With r²SCAN+D3(BJ)-ATM, we obtain for a neutral vacant Tl site in InTlK2O4 [P2/m] (32-site supercell) a total spin moment per cell of 3 μ_B and a maximum local spin moment of 0.479 μ_B.